compound & symmetry & case & functional & result \\
\hline
AgCu₇La₂Si₄ & Cm, monoclinic & - & DFT (PBEsol) & density of states within about 0.4 eV of the Fermi energy 0.339 states/eV per atom; formation energy referenced to the Cmmm phases of LaAg₄Si₂ and LaCu₄Si₂ 3.034 meV atom⁻¹ \\
CoSiTi & P6̄2m, hexagonal & substitutional manganese impurity at the titanium site (Mn_Ti), 1 of 9 replaced & DFT (r2SCAN) & density of states within about 0.4 eV of the Fermi energy 0.604 states/eV per atom; degree of spin polarisation around E_F 3.95 %; cell spin magnetic moment 5.011 Bohr magnetons; largest on-site spin moment 3.396 Bohr magnetons \\